Relaxed structures from a DFT study of SiH3(NiPr2) adsorbed on bare GaAs(110)

They can include metastable forms and reference structures, such as a clean host or a free molecule. Learned potentials proposed many of the starting structures, and made any amorphous part.

A slab (As30C6Ga30H17NSi), relaxed in r2SCAN+rVV10 with the first 24 atoms held:
85
Lattice="11.9803 0 0 0 11.2952 0 0 0 29" pbc="T T F"
As 1.997 1.584 5
As 5.99 1.583 5.001
As 9.984 1.584 5
As 1.997 7.231 5
As 5.99 7.231 5
As 9.984 7.231 5
Ga 0 0.397 5.671
Ga 3.993 0.396 5.671
Ga 7.987 0.396 5.671
Ga 0 6.044 5.671
Ga 3.993 6.044 5.671
Ga 7.987 6.044 5.671
Ga 1.996 2.787 7.159
Ga 5.99 2.787 7.159
Ga 9.984 2.787 7.159
As 0 4.211 7.239
As 3.993 4.21 7.239
As 7.987 4.21 7.239
Ga 1.997 8.434 7.158
Ga 5.99 8.434 7.159
Ga 9.984 8.434 7.158
As 0 9.858 7.238
As 3.994 9.858 7.238
As 7.987 9.858 7.238
Ga -0.001 0.002 9.227
As 1.997 1.432 9.229
As 5.99 1.432 9.235
As 9.983 1.434 9.233
Ga 0.001 5.642 9.235
Ga 3.994 5.644 9.234
Ga 7.985 5.644 9.233
As 1.997 7.077 9.232
As 5.99 7.08 9.233
As 9.982 7.075 9.228
Ga 3.993 11.293 9.234
Ga 7.988 11.294 9.235
As 0.002 4.203 11.228
As 3.987 4.208 11.227
As 7.99 4.209 11.226
As 3.99 9.858 11.231
As 7.99 9.861 11.233
As 11.979 9.871 11.205
Ga 1.994 2.772 11.307
Ga 5.989 2.792 11.305
Ga 9.985 2.779 11.313
Ga 1.985 8.443 11.295
Ga 5.991 8.441 11.3
Ga 9.995 8.443 11.286
Ga 3.991 0.397 12.8
Ga 7.99 0.401 12.804
Ga 0.007 6.041 12.787
Ga 3.995 6.046 12.787
Ga 7.981 6.048 12.784
Ga 11.975 0.273 12.935
As 9.987 7.23 13.444
As 1.994 1.577 13.452
As 5.988 1.585 13.465
As 9.984 1.585 13.46
As 1.998 7.236 13.46
As 5.989 7.237 13.463
H 0.005 10.335 14.356
H 9.927 10.074 15.554
Si 11.387 9.938 15.738
H 0.268 2.129 15.939
H 11.874 8.551 15.884
H 2.443 0.181 16.106
H 2.246 9.714 16.073
H 10.271 0.857 16.707
C 2.371 10.583 16.73
C 11.947 2.133 16.988
N 11.907 10.93 17.011
H 11.328 3.015 17.161
C 11.167 0.869 17.338
H 3.315 10.453 17.263
H 0.867 2.235 17.6
C 1.207 10.702 17.71
H 0.987 8.573 18.064
H 1.384 0.291 18.327
C 1.13 9.492 18.637
C 10.708 0.872 18.794
H 10.108 1.761 18.998
H 10.107 11.284 19.012
H 2.054 9.388 19.21
H 0.298 9.591 19.335
H 11.56 0.886 19.478

A slab (As30C6Ga30H17NSi), relaxed in r2SCAN+rVV10 with the first 24 atoms held:
85
Lattice="11.9803 0 0 0 11.2952 0 0 0 29" pbc="T T F"
As 1.997 1.584 5
As 5.99 1.583 5.001
As 9.984 1.584 5
As 1.997 7.231 5
As 5.99 7.231 5
As 9.984 7.231 5
Ga 0 0.397 5.671
Ga 3.993 0.396 5.671
Ga 7.987 0.396 5.671
Ga 0 6.044 5.671
Ga 3.993 6.044 5.671
Ga 7.987 6.044 5.671
Ga 1.996 2.787 7.159
Ga 5.99 2.787 7.159
Ga 9.984 2.787 7.159
As 0 4.211 7.239
As 3.993 4.21 7.239
As 7.987 4.21 7.239
Ga 1.997 8.434 7.158
Ga 5.99 8.434 7.159
Ga 9.984 8.434 7.158
As 0 9.858 7.238
As 3.994 9.858 7.238
As 7.987 9.858 7.238
Ga -0.001 0.002 9.227
As 1.997 1.431 9.228
As 5.99 1.433 9.234
As 9.983 1.434 9.233
Ga 0.001 5.642 9.235
Ga 3.994 5.644 9.233
Ga 7.984 5.644 9.232
As 1.997 7.077 9.231
As 5.99 7.08 9.233
As 9.982 7.075 9.227
Ga 3.993 11.293 9.233
Ga 7.988 11.294 9.234
As 0.002 4.203 11.228
As 3.987 4.208 11.227
As 7.991 4.209 11.226
As 3.99 9.858 11.23
As 7.99 9.861 11.233
As 11.979 9.871 11.204
Ga 1.994 2.773 11.306
Ga 5.989 2.792 11.304
Ga 9.985 2.778 11.314
Ga 1.985 8.443 11.294
Ga 5.991 8.442 11.3
Ga 9.994 8.443 11.285
Ga 3.991 0.398 12.799
Ga 7.99 0.401 12.803
Ga 0.007 6.041 12.786
Ga 3.996 6.047 12.786
Ga 7.981 6.049 12.783
Ga 11.975 0.274 12.933
As 1.994 1.578 13.45
As 9.988 7.23 13.443
As 5.988 1.585 13.465
As 9.984 1.585 13.461
As 1.998 7.236 13.459
As 5.989 7.237 13.463
H 0.005 10.331 14.352
H 9.934 10.071 15.558
Si 11.394 9.928 15.735
H 0.27 2.111 15.921
H 11.878 8.54 15.874
H 2.249 9.691 16.041
H 2.449 0.157 16.066
H 10.287 0.843 16.723
C 2.384 10.561 16.693
C 11.97 2.117 16.975
N 11.925 10.915 17.007
H 11.357 3.002 17.159
H 3.335 10.431 17.213
C 11.192 0.856 17.341
H 0.901 2.216 17.569
C 1.234 10.685 17.689
H 1.007 8.558 18.049
H 1.422 0.275 18.302
C 1.167 9.476 18.619
C 10.754 0.866 18.803
H 10.158 1.756 19.011
H 10.155 11.279 19.033
H 2.101 9.367 19.174
H 0.349 9.582 19.332
H 11.615 0.881 19.475

A slab (As30C6Ga30H17NSi), relaxed in r2SCAN+rVV10 with the first 24 atoms held:
85
Lattice="11.9803 0 0 0 11.2952 0 0 0 29" pbc="T T F"
As 1.997 1.584 5
As 5.99 1.583 5.001
As 9.984 1.584 5
As 1.997 7.231 5
As 5.99 7.231 5
As 9.984 7.231 5
Ga 0 0.397 5.671
Ga 3.993 0.396 5.671
Ga 7.987 0.396 5.671
Ga 0 6.044 5.671
Ga 3.993 6.044 5.671
Ga 7.987 6.044 5.671
Ga 1.996 2.787 7.159
Ga 5.99 2.787 7.159
Ga 9.984 2.787 7.159
As 0 4.211 7.239
As 3.993 4.21 7.239
As 7.987 4.21 7.239
Ga 1.997 8.434 7.158
Ga 5.99 8.434 7.159
Ga 9.984 8.434 7.158
As 0 9.858 7.238
As 3.994 9.858 7.238
As 7.987 9.858 7.238
Ga 7.987 -0.001 9.232
As 1.998 1.431 9.233
As 5.99 1.429 9.227
As 9.984 1.431 9.233
Ga 0 5.644 9.233
Ga 3.989 5.646 9.232
Ga 7.987 5.644 9.232
As 1.994 7.083 9.233
As 5.988 7.077 9.232
As 9.984 7.077 9.227
Ga 0 11.293 9.234
Ga 3.994 11.291 9.235
As 3.997 4.21 11.223
As 7.989 4.199 11.221
As 11.976 4.202 11.222
As 3.996 9.861 11.236
As 7.984 9.871 11.215
As 11.976 9.863 11.234
Ga 1.997 2.79 11.303
Ga 5.991 2.78 11.296
Ga 9.982 2.768 11.317
Ga 1.996 8.444 11.302
Ga 5.999 8.442 11.296
Ga 9.974 8.446 11.284
Ga 3.99 0.408 12.8
Ga 11.967 0.401 12.808
Ga 0.011 6.041 12.776
Ga 3.994 6.045 12.787
Ga 7.99 6.034 12.778
Ga 7.974 0.285 12.935
As 5.98 1.604 13.449
As 9.99 7.226 13.433
As 1.988 1.588 13.465
As 9.972 1.581 13.471
As 1.999 7.234 13.463
As 5.998 7.228 13.456
H 7.913 10.353 14.399
H 5.864 10.327 15.637
H 8.311 7.059 15.821
H 10.372 9.221 15.835
Si 7.312 10.553 15.823
H 7.669 0.66 16.124
H 10.11 10.957 16.08
C 10.316 10.009 16.589
H 6.303 8.238 16.691
C 8.008 6.982 16.866
H 7.392 6.088 16.984
N 7.926 9.477 16.98
H 11.293 10.108 17.067
C 7.221 8.219 17.288
H 8.908 6.843 17.471
C 9.237 9.701 17.623
H 9.507 8.763 18.115
H 8.927 0.462 18.236
C 9.163 10.792 18.689
C 6.823 8.149 18.76
H 6.25 7.24 18.951
H 6.214 9.01 19.04
H 10.122 10.89 19.203
H 7.704 8.126 19.406
H 8.394 10.565 19.428

A slab (As30C6Ga30H17NSi), relaxed in r2SCAN+rVV10 with the first 24 atoms held:
85
Lattice="11.9803 0 0 0 11.2952 0 0 0 29" pbc="T T F"
As 1.997 1.584 5
As 5.99 1.583 5.001
As 9.984 1.584 5
As 1.997 7.231 5
As 5.99 7.231 5
As 9.984 7.231 5
Ga 0 0.397 5.671
Ga 3.993 0.396 5.671
Ga 7.987 0.396 5.671
Ga 0 6.044 5.671
Ga 3.993 6.044 5.671
Ga 7.987 6.044 5.671
Ga 1.996 2.787 7.159
Ga 5.99 2.787 7.159
Ga 9.984 2.787 7.159
As 0 4.211 7.239
As 3.993 4.21 7.239
As 7.987 4.21 7.239
Ga 1.997 8.434 7.158
Ga 5.99 8.434 7.159
Ga 9.984 8.434 7.158
As 0 9.858 7.238
As 3.994 9.858 7.238
As 7.987 9.858 7.238
As 1.996 1.427 9.229
As 5.99 1.427 9.225
As 9.987 1.429 9.232
Ga -0.001 5.648 9.232
Ga 3.99 5.645 9.231
Ga 7.992 5.65 9.227
As 1.996 7.082 9.233
As 5.989 7.077 9.226
As 9.985 7.086 9.233
Ga 0.002 11.288 9.235
Ga 3.992 11.29 9.238
Ga 7.988 11.291 9.234
As 0.004 4.213 11.224
As 3.99 4.196 11.213
As 7.99 4.203 11.209
As 0.004 9.859 11.237
As 3.994 9.872 11.233
As 7.984 9.861 11.234
Ga 1.993 2.775 11.302
Ga 5.993 2.782 11.29
Ga 9.989 2.789 11.3
Ga 2.009 8.44 11.304
Ga 5.981 8.442 11.286
Ga 9.984 8.443 11.305
Ga 0.003 0.403 12.802
Ga 7.981 0.404 12.802
Ga 0.003 6.046 12.791
Ga 3.988 6.026 12.774
Ga 8.002 6.033 12.769
Ga 3.991 0.305 12.939
As 5.994 1.611 13.438
As 5.994 7.204 13.422
As 1.987 1.601 13.46
As 9.983 1.588 13.463
As 2.006 7.227 13.465
As 9.983 7.23 13.464
H 3.993 10.46 14.486
H 6.966 9.775 14.833
H 8.396 10.488 15.625
C 7.451 9.963 15.795
H 4.766 7.657 15.928
H 4.005 1.01 16.003
Si 3.929 10.83 15.999
H 6.362 0.448 16.204
H 7.695 8.988 16.225
H 2.608 10.319 16.422
C 6.544 10.785 16.707
H 3.303 8.092 16.825
C 4.357 7.825 16.925
N 5.214 10.165 16.882
H 4.405 6.886 17.48
C 5.14 8.911 17.655
H 6.168 8.554 17.767
H 8.159 0.328 17.858
C 7.22 11.097 18.038
H 7.455 10.186 18.593
H 6.585 0.432 18.66
C 4.559 9.158 19.045
H 3.526 9.506 18.962
H 4.557 8.238 19.633
H 5.128 9.914 19.585
